Hf₄Te₃Se₅, freestanding sheet by LDA (remark: doubtful: it includes the strain energy of another functional's geometry) → ΔE_mix vs. isostructural 2D HfSe₂ and 2D HfTe₂ 5.151 meV per atom